Simulation summary

4H-carborundum, lead-for-silicon substitution (Pb_{Si}), 4H structure, uncharged defect at the h site of the Si sublattice, mean over all directions by PBEsol (partly with r2SCAN force constants) + T-matrix and Boltzmann transport (remark: the same calculation in r2SCAN missed its lab check; rough, as it's largely extrapolated to long waves; from a small supercell, whose images affect the defect strongly) => κL at 300 K with 1 × 10²¹ defects/cm³ 35.9 W/(m K)